Simulation summary

Q: What does r²SCAN give for the Ru3Ta2 (110) surface in I4/mmm (4.5 Å thin film)?
A: The surface energy is 2.3 J/m2.

Q: What does DFT-LDA give for a (10-11)-cut slab of Ag2Pt (thickness ≈ 11 Å, indexed as {511} in the underlying cubic cell)?
A: The density of electronic states g(E) within roughly 0.2 eV on either side of the Fermi level is 0.397 states/eV per atom.

Q: What does vdW-DF2 give for CoHfSi in Pnma?
A: The formation enthalpy is -0.6 eV atom⁻¹.

Q: What does GGA-PBEsol give for substitutional Sn on the Mg site (Sn_{Mg}) in TiMg in P4/nmm (site fraction 1/18)?
A: The density of electronic states g(E) within roughly 0.4 eV on either side of the Fermi level is 0.724 states/eV per atom.

Q: What does HSEsol give for the InCoTi2 (100) surface in C2/m (6.2 Å thin film)?
A: The E_vac − E_F is 3.2 eV.

Q: What does r²SCAN give for the Rh3MnSc2 (010) surface in Cmmm (19.7 Å thin film) (remark: doubtful: it includes the strain energy of another functional's geometry)?
A: The surface energy is 1.9 J/m2.

Task: estimate the GGA-PBEsol result for the (110) surface of Nb5IrRh4 in P4/mmm (6.0 Å film).
Answer: surface energy 2.8 J/m2

Q: What does BEEF-vdW give for a neutral Rh vacancy in RhNi in I41/amd (36-atom cell, Rh-rich) (remark: doubtful: it includes the strain energy of another functional's geometry)?
A: The energy of formation is 1.4 eV.

Task: estimate the HSE result for skutterudite rhodium triarsenide.
Answer: computed ε(lowest unoccupied) − ε(highest occupied) 0.146 eV

Task: estimate the vdW-DF-C09 result for the neutral O vacancy (V_{O}) (next to 4 Cd) in ordered Cd0.5Zn0.5O in P-4m2 (pure-element reservoirs, 32-atom supercell).
Answer: energy of formation 2.5 eV

Q: What does DFT-LDA give for Pt substituting for Ir in MoIrO6 in P4/mnc (1 in 4) (remark: doubtful: it includes the strain energy of another functional's geometry)?
A: The energy of substitution is 2.3 eV.

Task: estimate the GGA-PBEsol result for the (101) surface of Zr3PdZn2 in P4/mmm (12.5 Å film).
Answer: surface energy 1.9 J/m2

Task: estimate the DFT-LDA result for the (101) surface of Fe2PtPdNi2 in P4/mmm (5.1 Å film).
Answer: E_vac − E_F 4.8 eV

Task: estimate the r²SCAN+SOC result for an atomically thin sheet of Ta2PtS4Se2 in C2/m (2L).
Answer: E_vac − E_F 5.3 eV

Task: estimate the HSE result for the (010) surface of WInO4 in Cmmm (10.5 Å film).
Answer: density of electronic states g(E) within roughly 0.2 eV on either side of the Fermi level 0.365 states/eV per atom

Task: estimate the OFR2 result for the neutral Yb vacancy (V_{Yb}) in Ru2YbGe2 in I4/mmm (25-atom supercell).
Answer: density of electronic states g(E) within roughly 0.4 eV on either side of the Fermi level 0.583 states/eV per atom

Task: estimate the r²SCAN result for a neutral Ru antisite on the Ga site (Ru_{Ga}) in Ga2CoRu in Fm-3m (32-atom supercell) (remark: doubtful).
Answer: density of electronic states g(E) within roughly 0.4 eV on either side of the Fermi level 0.339 states/eV per atom, spin polarisation in the vicinity of the Fermi level 4.99 %, net μ_spin per cell 3.696 μB and maximum site-projected spin moment 1.737 μB

Task: estimate the r²SCAN+rVV10 result for Zn substituting for Ge in NbGe2 in P3212 (1 in 18).
Answer: energy of substitution 0.2 eV

Task: estimate the r²SCAN result for the VNb3 (110) surface in Fm-3m (6.8 Å thin film).
Answer: surface energy 2.3 J/m2

Q: What does HSE give for beryllium diphosphide in C2/c?
A: The formation enthalpy is -0.4 eV atom⁻¹.

Q: What does PBEsol+D3 give for the Al2In3As4Sb (010) surface in Imm2 (4.3 Å thin film)?
A: The computed band gap is 1.2 eV.

Q: What does GGA-PBEsol give for substitutional Ag on the Cu site (Ag_{Cu}) in Al3Cu2PdZr3 in P-62m (site fraction 1/12)?
A: The energy of substitution is 0.5 eV.

Q: What does HSE give for Cu3Pt in I4/mmm?
A: The computed band gap is 0.0 eV.
When Cu3Pt (disordered fcc (A1), Fm-3m) is measured, the band gap is 0 eV (metallic, no gap).

Q: What does r²SCAN give for the Ru2Mo4NbTi (11-20) surface in R-3m (4.4 Å thin film)?
A: The E_vac − E_F is 4.4 eV.

Task: estimate the r²SCAN result for the (110) surface of CaPtZn3 in Cmcm (15.4 Å film).
Answer: surface energy 1.0 J/m2

Q: What does HISS give for CrInCs2I2Cl4 in I4/mmm (remark: doubtful: it includes the strain energy of another functional's geometry)?
A: The ΔH_mix relative to Cs2InCrCl6 (Fm-3m) and Cs2InCrI6 (Fm-3m) is 22.52 meV atom⁻¹.

Task: estimate the HSE result for a (010)-cut slab of Mg2BN2Br (approximately 10 Å thick).
Answer: electron affinity 2.5 eV

Q: What does HSE give for a sheet of NiTa2F12 in P-1 (2 layers)?
A: The computed band gap is 6.4 eV.

Q: What does HSE give for substitutional Ta on the Cu site (Ta_{Cu}) in stannite-type CZGSe (site fraction 1/8) (remark: doubtful: it includes the strain energy of another functional's geometry)?
A: The energy of substitution is 2.7 eV.

Task: estimate the PET-OMAD-S (machine-learned potential) result for the Sn2GaLa6 (10-10) surface in P-62m (7.1 Å thin film).
Answer: surface energy 0.7 J/m2

Task: estimate the r²SCAN+D4 result for a neutral In-on-Ba antisite in BaIn2Sb in P4mm (32-atom cell, from the pure elements).
Answer: energy of formation 2.7 eV

Q: What does HISS give for the Zn5MgO6 (100) surface in C2/m (19.1 Å thin film)?
A: The computed direct gap E_g,dir is 3.630 eV.